First-principles data

HPN2 [P2_12_12_1] by WC (remark: doubtful: it includes the strain energy of another functional's geometry) → E_f -0.47 eV per atom
BaMg2Au [R3m] by r2SCAN+SOC (remark: doubtful: it includes the strain energy of another functional's geometry) → E_f -0.42 eV per atom
Pb5HgTe6 [C2/m] by DFT (r2SCAN) → E_f -0.41 eV per atom
Mn4Ga4Al3In [Imm2] by DFT (r2SCAN) (remark: doubtful) → E_f -0.12 eV per atom
Ba6Au3Sb2As [Immm] by optB88-vdW → E_f -1.05 eV per atom
Rh3NiB2 [C2/m] by PET-OMat-S (machine-learned potential) → E_f -0.27 eV per atom
CaCuBi [P63mc] by hybrid DFT (HSE06) (remark: doubtful: it includes the strain energy of another functional's geometry) → E_f -0.60 eV per atom
YNbSi [P4/nmm] by SCAN+rVV10 (remark: doubtful: it includes the strain energy of another functional's geometry) → E_f -0.69 eV per atom